Calculated properties

Li2TaNbO6 (R3), neutral Li vacancy (site 2 of 2), 40-atom cell, from the pure elements
functional: PBEsol
defect formation energy: 5.16 eV

Ta2NbC3 (P-3m1), v_{Ta} (q = 0) defect, 24-atom cell, from the pure elements
functional: PBEsol
defect formation energy: 4.71 eV

wurtzite ZnTe (P63mc), neutral Zn interstitial, 36-atom cell, Zn-rich
functional: RPBE+D3
remark: doubtful: it includes the strain energy of another functional's geometry
defect formation energy: 1.62 eV

ordered Cu2Sb0.75As0.25 (P4mm), v_{Sb} (q = 0) defect (site 2 of 3), 24-atom cell, from the pure elements
functional: PET-MAD-S 1.6 (machine-learned potential)
defect formation energy: 1.48 eV